At the r²SCAN on r²SCAN+rVV10 geometries level, the reaction Si-N + CH3OH → Si-OCH3 + H-N of one molecule with one Si-N bond in a-SiCN:H (39 at.% H, Si36N22C28H54) (site-averaged over 3 representative bonds) (remark: the same calculation in r2SCAN+rVV10 missed its lab check on reaction energies; the glass is a bond-switching model; at some sites the attacked bond doesn't fully break) shows an energy change on reaction, starting from the free gas and the gas-free glass (negative when favoured) of 1.26 eV.
According to scalar-relativistic ωB97M-V, the S + K system (two neutral atoms in free space) (lowest state found, impact parameter b = 0, vs. Ecm) (remark: not checked against measurements) has an apsis of the collision at 1 eV of 1.889 angstrom, an apsis of the collision at 3 eV of 1.768 angstrom, an apsis of the collision at 10 eV of 1.522 angstrom, an apsis of the collision at 30 eV of 1.235 angstrom, an apsis of the collision at 100 eV of 0.960 angstrom and an apsis of the collision at 300 eV of 0.695 angstrom.
According to RPBE//rev-vdW-DF2, the formation of SiF2N(CH3)2* and an adsorbed fluorine atom from SiF3N(CH3)2* on silicon-terminated C49-type TiSi2(021) (Miller indices for a < c < b) (remark: not checked against measurements) has a ΔrE for separately adsorbed species of 0.22 eV.
According to LAK, BaCu2Sb2 [P4/nmm] (r2SCAN structure) has an average Fermi velocity of 8.45 ×10⁵ m/s.
At the HISS level, N on O's site in amorphous In-Ga-Zn oxide (In:Ga:Zn = 5:1:6) (at an O site originally bonded to Ga at 1.82 Å, Zn at 1.85 Å, In at 2.06 Å, Fermi level at the conduction band minimum, against ½N2 and ½O2) (remark: a learned potential made the glass; not checked against measurements, and a related check on crystals missed; a single hole may be bound too weakly; one site in one model) shows an E^f (q = 0) of 4.55 eV.
At the rev-vdW-DF2//r²SCAN+rVV10 level, the reaction O-H* + Ru(PhEt)(Et-chd) → O-Ru(PhEt)(Et-chd·H)* (Ru(PhEt)(Et-chd) = (1-ethyl-1,4-cyclohexadiene)(ethylbenzene)ruthenium) on OH-terminated amorphous SiO2 (4.1 OH nm⁻²) (slab cell with a surface area of 1.45 nm²) (remark: r2SCAN+rVV10 missed its lab check on barriers; a higher saddle may lie on the way; a lower path may exist; an approximate top, which may be no true saddle; one patch of a glass that a learned potential made; the adsorbed and transition states count from slightly different forms of the surface; the slab has a lower form) shows an activation barrier relative to the adsorbed state of 0.49 eV.
According to DFT (r2SCAN), an O atom (bonded to 3 In and 1 Ga; 2.65 Å from the defect) at an O vacancy holding two H (charge +2; as one H on metal and a hydroxyl; the missing O was bonded to 2 In and 1 Zn; nearest metals In at 2.0 Å, In at 2.3 Å, Zn at 2.7 Å, Ga at 3.4 Å and Ga at 3.6 Å) in amorphous InGaZnO4 (remark: not checked against measurements; a learned potential made the glass; the structure isn't a minimum in HSE06; without the cell's charged background, about 0.2 eV higher per unit of positive charge; with the core hole its sign may differ) has an initial-state O 1s core-level shift (CLS) from the mean O binding energy in the defect-free film of 0.30 eV and a change in the atom's initial-state O 1s binding energy on introducing the defect of 0.18 eV.
At the CCSD(T)//ωB97X-D3(BJ) level, the gas-phase dissociative electron attachment e⁻ + ZrCl3(OMe) → ZrCl2(OMe)⁻ + Cl (remark: not checked against measurements) shows a reaction threshold energy from thermochemistry at 0 K of 3.97 eV.
According to r²SCAN with a full core hole, an O atom (neighbours In at 2.06 Å (which has 5 O), In at 2.09 Å (6 O), In at 2.10 Å (5 O)) in amorphous phase of In-Ga-Zn-O with 10:1:1 cation stoichiometry (melt-quench model no. 1, without defects, 1 eV smearing, energy calibration from the experimental ZnO peak position) (remark: not checked against measurements; a learned potential made the glass) has a cross section at the 1st of 4 maxima in the O K-edge NEXAFS spectrum of 0.98 Mb, an O K-edge absorption cross section at the 2nd of 4 peaks of 0.68 Mb, a σ_peak (O K-edge XAS, peak 3 of 4) of 0.66 Mb and an oxygen K-edge X-ray absorption cross section at peak 4 of 4 of 0.40 Mb.
According to r²SCAN+rVV10, RuCp2 adsorbed on Si(100)-(2×1), with one NH2 and one H on each dimer, and every NH2 on the same side of the row (molecular adsorption, coverage 0.85 nm⁻²) (remark: not checked against measurements) has an adsorbate binding energy Eb (more negative = stronger binding) of -0.66 eV.
At the CCSD(T)//ωB97X-D3(BJ) level, the gas-phase dissociative electron attachment e⁻ + GeH2(NHMe2) → GeH2⁻ + HNMe2 (remark: not checked against measurements) shows a reaction threshold energy from thermochemistry at 0 K of 0.16 eV.
According to CCSD(T) with measured sublimation enthalpies and rev-vdW-DF2's formation energy of the solid, the reaction 2 Ni(acac)2(g) + 1/2 Si2Cl6(g) + 31/2 H2(g) → Ni2Si(s) + 10 C2H4(g) + 3 HCl(g) + 8 H2O(g) (acac: acetylacetonate) has a ΔH_rxn(298 K) of 1.03 eV.
According to r²SCAN on PBEsol geometries, titanium atoms randomly occupying tantalum lattice sites in TaC (tantalum carbide) [Fm-3m] (Ta-site fraction 6%, overall site fraction 2.9/100) has an approx. Ta share of PDOS(EF) of 79 %, an approx. C share of PDOS(EF) of 15 % and an approx. Ti share of PDOS(EF) of 6 %.
According to PBE0-D3(BJ)//ωB97X-D3(BJ), the gas-phase dissociative ionization e⁻ + MgCl(OMe) → Mg(OMe) + Cl⁺ + 2 e⁻ (remark: not checked against measurements) has a reaction threshold energy from thermochemistry at 0 K of 17.63 eV.
At the RPBE level, adsorbed CF on clean RuAl(110) (molecular adsorption, coverage 1.00 nm⁻²) (remark: at best metastable, as a reacted form is lower in r2SCAN+rVV10) shows a d_min(C_ads-Ru_surf) of 1.94 angstrom.
At the DFT (r2SCAN) level, V_O + Cl near the interface of a-Al2O3 on a-InGaZnO4 (d_int = 0.2 Å (in a-InGaZnO4, from interface #1)) (remark: one site in one model; a lower structure may be missing; not checked against measurements) shows a Cl binding energy with EF at the valence band edge of a-InGaZnO4 (free-atom reference, positive = bound) of 1.38 eV, a chlorine binding energy (positive when bound, relative to the free atom) for a midgap Fermi level in amorphous InGaZnO4 of 2.14 eV and a dissociation energy for release of a free Cl atom, EF = E_CBM of a-InGaZnO4 of 2.89 eV.
According to rev-vdW-DF2, Al(CH3CH(CH2)CH3)(Me-amd) adsorbed on Al/Co-terminated CoAl(110) (Me-amd: N,N'-dimethylacetamidinate) has a total net Bader charge summed over the adsorbate atoms of 0.57 e, a work function shift on adsorption at 1 adsorbate per 1.6 nm² of -0.83 eV and a wavenumber of the stiffest harmonic adsorbate mode of 3039 cm^-1.
At the CCSD(T)//ωB97X-D3(BJ) level, the gas-phase dissociation BHEt → BH + C2H5 (remark: not checked against measurements) shows a bond cleavage energy at 0 K of 3.29 eV.
According to RPBE//rev-vdW-DF2, the reaction PH* → H* + P* on Mo/N-terminated β-Mo2N(001) (remark: the program warned about an electronic state; the saddle is mainly another motion than the bond's breaking) has an ETS − EIS, with the adsorbed reactant as initial state of 0.31 eV.
According to rev-vdW-DF2, the reaction CH3NHC* → CH3NC* + H* on Ni(111) (remark: this method missed its lab check) has an ETS − EIS, with the adsorbed reactant as initial state of 1.30 eV.
According to one-shot HSE06 on r²SCAN+rVV10 orbitals and geometries, a substrate-free ZrO2 film 6 cation layers thick, cut parallel to the (100) plane of the non-polar Pbcn crystal (5.0 x 5.6 x 5.2 Å reference cell for hkl, uncovered surfaces) (remark: not checked against measurements; the Pbcn crystal isn't quite a minimum; it may have no barrier to the lower form; only metastable; the k-mesh can miss a band edge) has an electron affinity from the bulk band edge for the surface with the higher vacuum level of 2.61 eV and an Eea relative to the bulk conduction-band edge (face with the lower vacuum energy) of 2.58 eV.
At the DFT (r2SCAN) level, an O atom (bonded to 2 Ga and 1 Zn; 3.16 Å from the defect) at interstitial H (charge -1; as H on metal; nearest metals Ga at 1.6 Å, Zn at 2.6 Å, Zn at 2.9 Å, Zn at 3.0 Å and Zn at 3.0 Å) in amorphous In-Ga-Zn oxide (In:Ga:Zn = 1:1:4) (remark: not checked against measurements; a learned potential made the glass; usually not the lowest form at this charge; without the cell's charged background, about 0.2 eV higher per unit of positive charge; with the core hole its sign may differ) shows an initial-state O 1s core-level shift (CLS) from the mean O binding energy in the defect-free film of 0.43 eV and a change in the atom's initial-state O 1s binding energy on introducing the defect of -0.10 eV.
At the r²SCAN+rVV10//rev-vdW-DF2 level, the surface reaction B2* → 2 B* over the Al-terminated (110) plane of Al3Ti (remark: the same calculation in rev-vdW-DF2 missed its lab check; the saddle has no imaginary mode on a rigid slab; a lower path, on which other bonds change too, may exist) shows an ETS − EIS, with the adsorbed reactant as initial state of 2.45 eV.
According to TASK on r²SCAN geometries, Al-doped InGaZnO4 (R3m, 4% of Zn sites, 4.9×10²⁰ cm⁻³) (periodically doped crystal, Ga and Zn segregated by layer, neutral dopants, cell held at the pristine r2SCAN size and shape, no spin-orbit interaction) (remark: not checked against measurements) has a free electrons per dopant of 1.